## triclinic Mn(PO4)F(10-1) (#2), O termination above PO, from the bulk band edges
hybrid DFT (HSE06) results
ionization potential: 8.81 eV

## hexagonal CaCuSb (#194), interstitial H, under the most favorable growth conditions for the defect
r²SCAN with HSE06 band edges results
formation energy with Fermi level at valence band top (charge 0): 0.70 eV
formation energy with Fermi level at valence band top (charge -1): 0.71 eV